Simulation summary

[rSCAN] rock-salt RbF (space group Fm-3m), at 3 GPa: electron effective mass = 0.46 mₑ
[r2SCAN] C (space group Fd-3m), +0.8% biaxial strain in the (001) plane: electron effective mass = 0.38 mₑ; vs observed: unstrained C (diamond, Fd-3m): electron mass 0.386 m_e (single crystal, conductivity, time-resolved cyclotron resonance)
[PBE] magnesia (MgO), uniaxial strain ∥ [001]: +1.6%: electron effective mass = 0.35 mₑ
[LDA] zinc-blende Si0.5Ge0.5, pressurized to 0.5 GPa: electron effective mass = 0.26 mₑ